## gas-phase ion-pair formation e⁻ + SnH3Et → SnH3⁻ + C2H5⁺ + e⁻
ωB97M-V//ωB97X-D3(BJ) results
remark: not checked against measurements
E_th (thermochemical, 0 K): 8.86 eV

## 2H-WS2 (space group P63/mmc) doped with 2.3×10²¹ cm⁻³ tantalum occupying 12.5% of the tungsten sites, periodically doped bulk layered solid, neutral dopants, cell held at the pristine r2SCAN+rVV10 size and shape, no spin-orbit interaction
TASK on r2SCAN+rVV10 geometries results
remark: not checked against measurements
energy of the conduction valley at 0.25 of the way from K to H relative to the band edge (undoped host): 0.022 eV

## monoclinic hafnium oxide (space group P2_1/c), W in an interstitial position, charge -1, spin 1/2, about C1 symmetry, nucleus: Hf with 7 O at 2.07 to 2.24 Å, 2.88 Å from the atom with the most spin
HSE06 results
net unpaired spin inside the atomic Voronoi polyhedron: 0.017 electrons
d-projected spin magnetization within the atom's PAW sphere: 0.017 electrons

## amorphous HfO2 film with TiN(001) top and bottom electrodes and 5.2 × 10¹⁴ cm⁻² of extra oxygen, added C atom (bonded to 1 N at 1.32 Å and 3 Ti at 1.99 to 2.34 Å; in the electrode's outer plane) at interstitial C (in the electrode's outer plane) in a stack
PBEsol ΔSCF on r2SCAN geometries results
remark: atoms' shifts narrowly missed their lab check; one small model of the interface; the stack has a lower, rebuilt form; includes a wider rearrangement of the stack; atoms move off their sites; the oxide's binding energies are probably too high
binding energy of the carbon 1s core level from the Fermi energy, calibrated using one experimental line: 283.49 eV